Calculated properties

Within PBEsol, orthorhombic Cl$_{3}$IMgRb$_{2}$ in Immm (remark: doubtful: the cell and its end members may not have kept one structure) is found to have an E$_{mix}$ (ref. Rb$_{2}$MgI$_{4}$ and Rb$_{2}$MgCl$_{4}$, both I4/mmm) of 65.35 meV atom⁻¹.